We ran HSE06 on a defect pair of a Sc dopant on a Ga site and a Mn dopant on a Ga site in α-gallium nitride (charge -1, spin 5/2, about Cs symmetry, nucleus: Ga with 4 N at 1.91 to 1.96 Å, 3.21 Å from the atom with the most spin, mean of 4 alike) (remark: the isotropic part lacks core polarization) and found that its gallium-69 contact hyperfine constant is 9.78 MHz and its Ga-69 dipolar hyperfine constant A_dip (A∥ = A_iso + 2A_dip) is 0.60 MHz.